compound, space group, case, method, remark, result
MoCp(CO)(NO) adsorbed on Mo(321), -, -, rev-vdW-DF2, "this method missed its lab check; some starts fell apart, so it may be short-lived", formation energy w.r.t. Mo(s) + CH4(g) + H2O(g) + NH3(g) + H2(g) 4.71 eV
"methylated amorphous SiO2 (a model of SiOCH), with 2.8 Si-CH3 and 1.4 OH per nm²", -, "isopropoxodimethylaluminium adsorbed, 1.45 nm² cell", r2SCAN+rVV10, not checked against measurements; one patch of a glass that a learned potential made; the slab may have a lower form, molecular ΔE_ads (negative for binding) -1.47 eV
gaseous IrF6, -, name: iridium hexafluoride, ωB97M-V//ωB97X-D3(BJ), -, cation relaxation energy (E_relaxed − E_neutral geometry) -0.20 eV; energy change on structural relaxation of the anion after vertical electron attachment -0.27 eV
interstitial H in amorphous InGaZnO4 of low density (5.24 g/cm³), -, 168-atom sample no. 7, r2SCAN + transition-state theory, "a learned potential made the glass; the activation energy is too high, to judge by measurements", "log10 defect diffusivity (cm²/s), 100 °C, E_F at conduction band minimum, trapping at q = -1 -18.9; log10 defect diffusivity (cm²/s), 200 °C, E_F at conduction band minimum, trapping at q = -1 -15.2; log10 defect diffusivity (cm²/s), 300 °C, E_F at conduction band minimum, trapping at q = -1 -12.8; log10 defect diffusivity (cm²/s), 400 °C, E_F at conduction band minimum, trapping at q = -1 -11.1"
amorphous Al2O3 with a surface OH density of 7.2 nm⁻², -, "surface O atom (bonded to H and Al, and to Al of the adsorbate; level with the adsorbate-free surface's top heavy atom) beside intact adsorbed AlMe2(OiPr), θ = 0.90 nm⁻²", r2SCAN on r2SCAN+rVV10 geometries, "one small patch, and a learned potential made the glass; the surface is metastable, as it has a lower form; a bond of the surface opens", "ground-state partial charge on O from Bader analysis -1.48 e; net Bader charge of the core-ionized oxygen atom, core-hole charge included -1.04 e"
"O-vacancy defect with NH added, near the a-Al2O3/a-InGaZn4O7 heterointerface", -, distance from interface 1 into the amorphous Al2O3: 0.2 Å, HISS, one site in one model; the passivant doesn't stay bonded at the defect; the same calculation in HSE06 missed its lab check, (+2/0) charge transition level above the VBM of amorphous InGaZn4O7 1.33 eV
hexagonal gallium nitride, -, "point defect K_Ga, defects of charge -2 at 1×10²⁰ cm⁻³, no scattering by free electrons or holes, mean over crystal directions", PBEsol (partly with r2SCAN force constants) + T-matrix and Boltzmann transport, the same calculation in r2SCAN missed its lab check on dopants that give free carriers; the defect's scattering is probably a little low, lattice thermal conductivity at room temperature with defect scattering from force-constant changes only 84.0 W m⁻¹ K⁻¹
clean Si(100) surface in the p(2×2) buckled-dimer reconstruction, -, "etch step CH3F(g) → CH3 (on 1 Si) + F (on 1 Si) (CH3F breaking its C-F bond), surface unit cell of 1.18 nm²", RPBE//r2SCAN+rVV10, not checked against measurements, activation energy from the adsorbed state 0.24 eV; energy of the TS referenced to the separated reactants 0.34 eV; reverse reaction barrier 3.43 eV; largest cumulative energy rise between any state and a later one on the reaction pathway 0.34 eV
transition state of the gas-phase reaction Ru(cyclo[CHCHCHCHN])(EtCp) + Si(OH)(NH2)3 → Ru(OSi(NH2)3)(EtCp) + cyclo[CHCHCHCHNH], -, singlet path; second reactant: a molecular model of a silanol on nitride; surface modeled: silicon nitride, ωB97X-D3(BJ), "another of the model's groups binds in the highest saddle, which may lie too low", magnitude of the imaginary wavenumber 976 cm-1; length of the additional Ru-N bond between the two reactants 2.19 angstrom; MBO of the extra Ru–N bond between the two reactants 0.41; net Hirshfeld charge on the first reactant moiety -0.01 e
defect complex V_O + 2 F near the heterointerface of an amorphous HfO2 film on amorphous InGaZnO4, -, distance from interface 1 into the amorphous InGaZnO4: 0.8 Å, r2SCAN, one site in one model; a nearby site is lower; a lower state of another sort isn't counted; includes a wider rearrangement of the stack; a lower structure may be missing; not checked against measurements, "reaction energy for defect passivation using F2 molecules as source or sink of atoms, Fermi level at the middle of the amorphous InGaZnO4 band gap (exothermic negative) -5.35 eV; passivation energy, 2 HF in and H2 out, exothermic < 0, Fermi level at amorphous InGaZnO4 mid-gap 0.29 eV"
zincblende indium phosphide, -, "point defect N_P, neutral, defect concentration 1 × 10²⁰ cm⁻³", PBEsol (partly with r2SCAN force constants) + T-matrix and Boltzmann transport, the same calculation in r2SCAN missed its lab check, lattice thermal conductivity κ_L at room temperature for a boundary mean free path of 20 nm 3.79 W m⁻¹ K⁻¹; lattice thermal conductivity κ_L at room temperature for a boundary mean free path of 100 nm 8.87 W m⁻¹ K⁻¹; lattice thermal conductivity κ_L at room temperature for a boundary mean free path of 1000 nm 20.0 W m⁻¹ K⁻¹
palladium silicide, "P-62m, #189", "F bound to the Pd vacancy, the lowest of the inequivalent Pd sites, F next to 1 Si, including the vacancy's formation, F taken from HF with release of H2, removed Pd referred to the pure element", RPBE on rescaled r2SCAN geometries, not checked against measurements, solution energy E_sol excluding zero-point energy 2.40 eV; solution energy including r2SCAN zero-point energy 2.35 eV
amorphous HfO2 with 6.7 OH per nm², -, "reaction Hf(NMe2)4 → HfC8H24N4(H)* (in which the surface's O-H bond parts, with what it took from the surface in brackets; Hf(NMe2)4 = tetrakis(dimethylamido)hafnium) at a full inhibitor layer of benzenethiol (bound by PhSH + OH* → C6H5S* + H2O; 4.2 per nm²), 1.19 nm² cell", r2SCAN+rVV10, not checked against measurements; an unconfirmed saddle; one patch of a glass that a learned potential made; other bonds change too, "transition-state energy referenced to the reactants at infinite separation 1.59 eV; activation barrier from the adsorbed state 2.34 eV; shift of the transition-state energy by the inhibitor, inhibited less uninhibited surface, each at its best site 4.04 eV"
RuF3 on the (0001) surface of ruthenium, -, -, r2SCAN+rVV10//rev-vdW-DF2, "the same calculation in rev-vdW-DF2 missed its lab check; some starts fell apart, so it may be short-lived", "energy of adsorption (negative = exothermic) -4.55 eV; reaction energy of formation from solid ruthenium, gaseous HF and gaseous H2 -0.53 eV"
gas-phase dissociative ionization e⁻ + Fe(chd)(CO)2 → Fe(CO)2 + chd⁺ + 2 e⁻, -, "chd: 1,3-cyclohexadiene", r2SCAN-D4//ωB97X-D3(BJ), not checked against measurements; a ground state's spin is unsure, 0 K thermochemical limit for the reaction 10.43 eV
amorphous InGaZnO4 with an amorphous Al2O3 overlayer, -, "O vacancy (charge 0; 2.0 Å into the amorphous Al2O3 from the interface; nearest its centre are In at 1.3 Å, Al at 1.9 Å and O at 2.8 Å) in a stack", PBEsol on HSE06 geometries, atoms' shifts narrowly missed their lab check; one small model of the interface; includes a wider rearrangement of the stack, "initial-state shift in the 3d binding energy of one indium atom caused by the defect centered 1.3 Å away 0.29 eV; initial-state shift in the 2p binding energy of one aluminum atom caused by the defect centered 1.9 Å away 0.67 eV; initial-state O 1s binding-energy shift caused by the defect (mean over 2 atoms 2.8 Å from the defect's centre, the 3rd highest in value of 3 sorts there) 0.21 eV; defect-induced O 1s core-level binding energy shift (initial-state approximation, single atom at 2.8 Å from the defect centre, 2nd highest in value of 3 groups there) 0.41 eV; defect-induced O 1s XPS binding energy shift in the initial-state approximation for the one atom of the highest-valued of 3 types located 2.8 Å from the center of the defect 0.48 eV; initial-state shift in the 1s binding energy of one oxygen atom caused by the defect centered 2.9 Å away 0.38 eV"